Simulation summary

r2SCAN+rVV10 predicts that a 2D slab of monoclinic ordered HfS1.5Se0.5 (space group No. 8) (1L) has an effective mass of electrons of 0.41 m₀.
PBEsol gives Cd3SSeTe (space group Imm2) an effective mass of electrons of 0.04 m₀.
PBE+D3(BJ) predicts that trigonal ordered SnSe0.5S1.5 (space group No. 164) has an effective mass of electrons of 0.42 m₀.
LDA gives a 2D slab of Mo4Te3SSe4 an effective mass of electrons of 0.68 m₀.